Computed values

Task: estimate the rev-vdW-DF2//r²SCAN+rVV10 result for the reaction Zr(NMe2)4 → Zr(NMe2)3* + NMe2* (Zr(NMe2)4 = tetrakis(dimethylamido)zirconium) at a full inhibitor layer of butanethiol (bound by BuSH + OH* → C4H9S* + H2O; 3.0 per nm²), less one molecule per cell, on hydroxylated m-ZrO2(-111) with 4.5 bridging OH/nm² (1.33 nm² cell) (remark: not checked against measurements; in the adsorbed product the ligand only bridges to the surface).
Answer: E(adsorbed products) − E(separated reactants) -1.51 eV

Q: What does r²SCAN+rVV10 give for the reaction O-H* + Hf(MeCp)2Me(OMe) → O-Hf(MeCp)2(OMe)* + CH4 (Hf(MeCp)2Me(OMe) = methoxo(methyl)bis(methylcyclopentadienyl)hafnium) on amorphous Si2N2O (1.7 NH2/nm², 3.4 OH/nm², 3.4 NH/nm²) (1.18 nm² cell) (remark: not checked against measurements; its edge-sharing tetrahedra may be unusually reactive; one patch of a glass that a learned potential made; the slab has a lower form)?
A: The E(adsorbed products) − E(separated reactants) is -2.47 eV, the net reaction energy with reactants and products at infinite separation is -2.27 eV, the reaction energy from the separated reactants to the separated products, with the surface annealed is -2.46 eV and the reaction energy for desorption of the gaseous product is 0.20 eV.

Q: What does r²SCAN+rVV10 give for the reaction RuO4 → RuO3* + O* on bare TiC(100) (1.21 nm² cell) (remark: not checked against measurements)?
A: The E(adsorbed products) − E(separated reactants) is -5.13 eV.

Task: estimate the r²SCAN+rVV10 result for the reaction O-H* + NiCp2 → O-Ni(C5H5)* + CpH (NiCp2 = bis(cyclopentadienyl)nickel) on methyl-functionalized amorphous SiO2 (model of SiOCH) with 2.8 Si-CH3/nm² and 1.4 OH/nm² (1.45 nm² cell) (remark: not checked against measurements; one patch of a glass that a learned potential made; the slab may have a lower form).
Answer: E(adsorbed products) − E(separated reactants) -0.20 eV, net reaction energy with reactants and products at infinite separation 0.47 eV, reaction energy from the separated reactants to the separated products, with the surface annealed 0.35 eV and reaction energy for desorption of the gaseous product 0.68 eV

Q: What does r²SCAN+rVV10 give for the reaction AlMe2(OiPr) → C5H12AlO* + H* (by C-H scission; AlMe2(OiPr) = isopropoxodimethylaluminium) on disordered RuO2 layer on Ru(0001), with 3.8 OH per nm² (a model of ruthenium's native oxide) (1.57 nm² cell) (remark: not checked against measurements; a structure isn't fully relaxed; one patch of a glass that a learned potential made; other bonds change too; the reference surface relaxed to a lower form)?
A: The E(adsorbed products) − E(separated reactants) is -2.60 eV.

Task: estimate the rev-vdW-DF2//r²SCAN+rVV10 result for the reaction O-H* + MoCl5 → O-MoCl4* + HCl at a full inhibitor layer of acetylacetone (enol) (bound by Hacac + OH* → C5H7O2* + H2O; 3.3 per nm²) on amorphous HfO2 with 6.7 OH/nm² (1.19 nm² cell) (remark: not checked against measurements; a product has no bond to the surface, and might desorb; a surface atom is drawn up, over an unknown barrier; one patch of a glass that a learned potential made).
Answer: E(adsorbed products) − E(separated reactants) -1.01 eV and net reaction energy with reactants and products at infinite separation -0.89 eV

Q: What does r²SCAN+rVV10 give for the reaction Ru(C6H6)(chd·H)* + H2 → RuH(C6H6)* + chd·H2 on Si(100)-(2×1), with one H on each dimer atom, carrying the product of Si-H* + Ru(C6H6)(chd) → Si-Ru(C6H6)(chd·H)* (1.18 nm² cell) (remark: not checked against measurements; the gaseous product is hardly bound there)?
A: The E(adsorbed products) − E(separated reactants) is 0.29 eV.

Task: estimate the optB88-vdW//r²SCAN+rVV10 result for the reaction RuO4 → RuO3* + O* at a full inhibitor layer of benzenethiol (bound by PhSH → C6H5S* + ½ H2; 1.9 per nm²) on clean Ru(0001) (1.57 nm² cell) (remark: not checked against measurements; its electronic state is in doubt; the inhibitors move aside, over an unknown barrier).
Answer: E(adsorbed products) − E(separated reactants) -4.15 eV

Q: What does r²SCAN+rVV10 give for the reaction [C4H9S]* + Ru(tmm)(CO)3 → [C4H9S]Ru(tmm)(CO)2* + CO (Ru(tmm)(CO)3 = tricarbonyl(trimethylenemethane)ruthenium) at a full inhibitor layer of butanethiol (bound by BuSH → C4H9S* + ½ H2; 5.0 per nm²), less one molecule per cell, on Mo(110), with half a layer of O in threefold hollows (2×1) (1.82 nm² cell) (remark: not checked against measurements; the reference layer relaxed to a lower form)?
A: The E(adsorbed products) − E(separated reactants) is 1.29 eV and the net reaction energy with reactants and products at infinite separation is 1.25 eV.

Q: What does rev-vdW-DF2//r²SCAN+rVV10 give for the reaction Ru(tmm)(CO)3 → Ru(tmm)(CO)2* + CO (Ru(tmm)(CO)3 = tricarbonyl(trimethylenemethane)ruthenium) at a full inhibitor layer of 3-hexyne (bound by hexyne + H* → C6H11*; 3.1 per nm²), less one molecule per cell, on TiN(111) capped by 1 ML O in the next-layer N positions, with one in three O bearing H (1.62 nm² cell) (remark: not checked against measurements; a spectator ligand has slipped on or left its metal)?
A: The net reaction energy with reactants and products at infinite separation is 2.81 eV.

Q: What does rev-vdW-DF2//r²SCAN+rVV10 give for the reaction C6H5* + H2 → C6H6 + H* at a full inhibitor layer of C6H6 (bound by C6H6 → C6H5* + ½ H2; 2.7 per nm²) on clean W(110) (1.48 nm² cell) (remark: r2SCAN+rVV10 missed its lab check on layers' densities and losses)?
A: The E(adsorbed products) − E(separated reactants) is -0.99 eV, the net reaction energy with reactants and products at infinite separation is 1.17 eV and the reaction energy for desorption of the gaseous product is 2.16 eV.

Q: What does optB88-vdW//r²SCAN+rVV10 give for the reaction MoCl5 → MoCl4* + Cl* at a full inhibitor layer of (dimethylamino)trimethylsilane (bound by SiMe3(NMe2) → SiC5H14N* + ½ H2; 1.9 per nm²) on clean Cu(110) (1.08 nm² cell) (remark: not checked against measurements; the inhibitors move aside, over an unknown barrier)?
A: The E(adsorbed products) − E(separated reactants) is -2.99 eV.

Task: estimate the rev-vdW-DF2//r²SCAN+rVV10 result for the reaction Ru(EtCp)2 → Ru(EtCp)* + EtCp* (Ru(EtCp)2 = bis(ethylcyclopentadienyl)ruthenium) at a full inhibitor layer of trimethoxy(propyl)silane (bound by Si(nPr)(OMe)3 → SiC6H15O3* + ½ H2; 1.4 per nm²), less one molecule per cell, on clean Co(0001) (1.47 nm² cell) (remark: not checked against measurements).
Answer: E(adsorbed products) − E(separated reactants) -1.64 eV

Q: What does r²SCAN+rVV10 give for the reaction [C5H4N]H* + Ru(EtCp)2 → [C5H4N]Ru(EtCp)* + EtCpH (Ru(EtCp)2 = bis(ethylcyclopentadienyl)ruthenium) at a full inhibitor layer of pyridine (bound by pyridine → C5H4N* + H*; 2.0 per nm²) on a-MoO3 with 4.1 OH/nm² (Mo native oxide model) (1.46 nm² cell) (remark: not checked against measurements; a structure isn't fully relaxed; one patch of a glass that a learned potential made)?
A: The E(adsorbed products) − E(separated reactants) is 0.42 eV.

Task: estimate the rev-vdW-DF2//r²SCAN+rVV10 result for the reaction RuCp2 → Ru(C5H5)* + C5H5* (RuCp2 = bis(cyclopentadienyl)ruthenium) on bare amorphous Al2O3 surface (1.11 nm² cell) (remark: not checked against measurements; one patch of a glass that a learned potential made).
Answer: E(adsorbed products) − E(separated reactants) 0.57 eV

Task: estimate the rev-vdW-DF2//r²SCAN+rVV10 result for the reaction Mo(NMe2)4 → Mo(NMe2)3* + NMe2* (Mo(NMe2)4 = tetrakis(dimethylamido)molybdenum) on amorphous WO3 with 4.1 × 10¹⁴ OH/cm² (model of W native oxide) (1.46 nm² cell) (remark: not checked against measurements; one patch of a glass that a learned potential made).
Answer: E(adsorbed products) − E(separated reactants) -1.85 eV